Computed values

- Zn0.375Cd0.625S0.0625Se0.9375/Al0.125Ga0.875As0.5Sb0.5 on ZnS0.25Te0.75(110): HSE06 with spin–orbit coupling valence band offset ΔE_v (positive if lower in Al₀.₁₂₅Ga₀.₈₇₅As₀.₅Sb₀.₅) -1.27 eV, computed E_g(Zn₀.₃₇₅Cd₀.₆₂₅S₀.₀₆₂₅Se₀.₉₃₇₅) 1.66 eV, computed E_g(Al₀.₁₂₅Ga₀.₈₇₅As₀.₅Sb₀.₅) 0.855 eV
- rhombohedral CaPtF₆(011̄2)/tetragonal InGaSb₂(100) [zincblende (110)] junction: r2SCAN+rVV10 interfacial work of separation 0.547 J/m², closest atomic contact across the interface 2.00 Å, dipole-induced potential shift at the interface 0.620 eV
- GaAs/Al₀.₆₈₇₅Ga₀.₃₁₂₅As₀.₆₈₇₅P₀.₃₁₂₅ interface on GaAs(001): HSE06 with spin–orbit coupling conduction band offset ΔE_c (positive if lower in GaAs) 0.102 eV, valence band offset ΔE_v (positive if lower in Al₀.₆₈₇₅Ga₀.₃₁₂₅As₀.₆₈₇₅P₀.₃₁₂₅) 0.494 eV, computed E_g(GaAs) 1.30 eV, computed E_g(Al₀.₆₈₇₅Ga₀.₃₁₂₅As₀.₆₈₇₅P₀.₃₁₂₅) 1.90 eV
- Mg₃Ga₂Se₆ [C2, #5], (111̄)-oriented surface: r²SCAN surface energy σ 0.49 J/m²
- cubic TiC(100)/orthorhombic Rh₂S₃(100) junction: r2SCAN+rVV10 (remark: this method failed a lab check: work of separation) interfacial work of separation 1.37 J/m²
- GaN with an amorphous Ga₀.₆Zr₀.₄O₁.₀₃N₀.₄₄ overlayer: r2SCAN with hybrid band edges (remark: a learned potential made the glass) hole injection barrier -0.0760 eV
- cubic ScAl₃(111)/hexagonal ZnO(112̄0) junction: r2SCAN+rVV10 (remark: this method failed a lab check: work of separation) interfacial work of separation 2.02 J/m²
- AlOCl/PtSSe van der Waals heterostructure: r2SCAN+rVV10 with HSE06 band edges conduction band offset ΔE_c (positive if lower in PtSSe) 2.48 eV
- fcc Pt(110)/cubic ZrRu(110) junction: r2SCAN+rVV10 interfacial work of separation 4.91 J/m², closest atomic contact across the interface 2.56 Å, contact potential difference Φ(Pt) − Φ(ZrRu) 1.13 eV
- zinc-blende BeTe(110)/tetragonal AgGaSe₂(101) heterojunction: r2SCAN+rVV10 with HSE06 band edges valence band offset ΔE_v (positive if lower in AgGaSe₂) 0.205 eV, conduction band offset ΔE_c (positive if lower in AgGaSe₂) 1.20 eV
- GaSe(0001) (P6₃/mmc)/cubic K₂O(111) junction: r2SCAN+rVV10 interfacial work of separation 0.281 J/m², closest atomic contact across the interface 3.29 Å, dipole-induced potential shift at the interface 1.95 eV
- cubic LaRh₂(100)/hexagonal MgTe(112̄0) interface: r2SCAN+rVV10 with HSE06 band edges (remark: this method failed a lab check: a barrier's change between two metals on one substrate) electron Schottky barrier 1.50 eV, hole Schottky barrier 1.61 eV